Computed values

We ran HSE06 on trigonal As2O8Rb3Y (P-3m1, no. 164) and found that its theoretical band gap Eg is 5.8 eV.
We ran r2SCAN on hexagonal K6MgO4 (P63mc, no. 186) and found that its theoretical band gap Eg is 2.2 eV.
When monoclinic GaPSnSr2 (P21/m, no. 11) is calculated with HSE06, the theoretical band gap Eg is 0.2 eV.
We ran HSE06 on RuSe2Br6 (C2/m) and found that its theoretical band gap Eg is 1.9 eV.
We ran GW (G₀W₀@r2SCAN) on tetragonal AgAlSe4Sn (I-4, no. 82) and found that its theoretical band gap Eg is 2.3 eV. As measured, AgAlSe4Sn (tetragonal) has a band gap of 1.85 eV.
We ran HSE06 on CsPbMgCl6 (P312) and found that its theoretical band gap Eg is 0.8 eV.
We ran HSE06 on Dion–Jacobson layered perovskite CsLaNb2O7 and found that its theoretical band gap Eg is 3.1 eV.
We ran r2SCAN on Y4FeSn (P-1) and found that its theoretical band gap Eg is 0.0 eV.
When triclinic C26H36MnN2O14 (P-1, no. 2) is calculated with r2SCAN+rVV10, the theoretical band gap Eg is 2.2 eV.
We ran HSE06 on Rb2CaThTe4 (P2/m) and found that its theoretical band gap Eg is 2.0 eV.
We ran HSE06 on monoclinic AsCsO4Pb (P21/m, no. 11) and found that its theoretical band gap Eg is 4.7 eV.
We ran r2SCAN on La4CoGe2 (P21/m) and found that its theoretical band gap Eg is 0.0 eV.
We ran HSE06 on monoclinic K2O6PuRb2 (C2/m, no. 12) and found that its theoretical band gap Eg is 2.7 eV.
When orthorhombic C14H12InN5O8 (Aea2, no. 41) is calculated with HSE06, the theoretical band gap Eg is 4.3 eV.
We ran r2SCAN on tetragonal CoLa4Zn3 (P4/mmm, no. 123) and found that its theoretical band gap Eg is 0.0 eV.
We ran HSE06 on monoclinic BaCr4La4O15Ti (C2/c, no. 15) and found that its theoretical band gap Eg is 3.4 eV.
We ran HSE06 on monoclinic Ba2CaO18P4V2 (Pc, no. 7) and found that its theoretical band gap Eg is 3.3 eV.
We ran HSE06 on monoclinic RbSe8Ti5 (C2/m, no. 12) and found that its theoretical band gap Eg is 0.8 eV.
When tetragonal AsHLa2O (I-4m2, no. 119) is calculated with r2SCAN, the theoretical band gap Eg is 0.2 eV.
When rhombohedral Ac3O8Rb3Zr (R-3m, no. 166) is calculated with r2SCAN, the theoretical band gap Eg is 3.1 eV.
When orthorhombic AuCsK2O2 (Pnma, no. 62) is calculated with HSE06, the theoretical band gap Eg is 3.4 eV.
When trigonal samarium oxysulfide (P-3m1, no. 164) is calculated with HSE06 (remark: 4f levels left out), the theoretical band gap Eg is 4.0 eV.
We ran HSE06 on monoclinic As2BaO8Zn2 (P21/c, no. 14) and found that its theoretical band gap Eg is 5.2 eV.
When orthorhombic PrZn2 (Imma, no. 74) is calculated with r2SCAN (remark: 4f levels left out), the theoretical band gap Eg is 0.0 eV.